Simulation summary

Formula; Symmetry; Case; experimental value; Theory; Theoretical band gap [eV]
RuCrP; P-62m, no. 189; -; -; GGA-PBE; 0.00
Rb2Te2; P2/m; -; -; r2SCAN+rVV10; 0.79
CoAsTe; P213, no. 198; -; -; r2SCAN+rVV10; 0.58
WFe2O6; I4/mmm, no. 139; -; -; GGA-PBE; 1.02
Bi2S3; R-3m, no. 166; -; Bi2S3 (phase not stated): band gap = 1.3 eV (direct, approximate); r2SCAN+rVV10; 0.98
ScCrS2; P-3m1; -; -; r²SCAN; 0.00
BaSbO2Cl; Cmcm, no. 63; -; -; GGA-PBE; 2.93
Ga2ZnCu2S5; C2221, no. 20; -; -; HSE; 2.27
K2OsTaO6; P4/mmm; -; -; r²SCAN; 1.17
Bi2CsBS5; P21/m, no. 11; -; -; HSE; 2.07
Hf4B4Bi3; P-3m1, no. 164; -; -; r2SCAN+rVV10; 0.00
BaCuGa3N4; Cm; -; -; HSE; 1.28
Ge2H2O3; Fd-3m; -; -; r2SCAN+D4; 4.57
Bi2Ge2Te5; P3m1; -; -; HSE; 0.61
InLiP2Se6; P-31c, no. 163; start: r²SCAN; -; GW (G0W0@r2SCAN); 2.23
Cs2Cd6Te7; P-3; -; -; HSE; 2.07